First-principles data

ordered FeAs$_{0.5}$P$_{0.5}$ [Pmc2$_1$]; r2SCAN (remark: metallic, and in good metals electrons carry most of the heat); Pugh's ratio B/G 1.09; longitudinal acoustic velocity 6.11 km s⁻¹; S-wave velocity V$_S$ 3.92 km s⁻¹; Debye velocity 4.31 km s⁻¹; Debye characteristic temperature 551 K; minimum lattice thermal conductivity 1.4 W m-1 K-1
TiSn [Pnma]; r2SCAN (remark: metallic, and in good metals electrons carry most of the heat); Pugh's ratio B/G 2.54; longitudinal acoustic velocity 4.77 km s⁻¹; S-wave velocity V$_S$ 2.42 km s⁻¹; Debye velocity 2.72 km s⁻¹; Debye characteristic temperature 297 K; minimum lattice thermal conductivity 0.72 W m-1 K-1
Sr$_3$SeO$_6$ [P2$_1$/c]; r2SCAN; Pugh's ratio B/G 2.31; longitudinal acoustic velocity 5.98 km s⁻¹; S-wave velocity V$_S$ 3.13 km s⁻¹; Debye velocity 3.50 km s⁻¹; Debye characteristic temperature 435 K; minimum lattice thermal conductivity 1.2 W m-1 K-1
Zr$_2$IrAs [P2$_1$/m]; r2SCAN (remark: metallic, and in good metals electrons carry most of the heat); Pugh's ratio B/G 2.12; longitudinal acoustic velocity 5.03 km s⁻¹; S-wave velocity V$_S$ 2.71 km s⁻¹; Debye velocity 3.02 km s⁻¹; Debye characteristic temperature 336 K; minimum lattice thermal conductivity 0.81 W m-1 K-1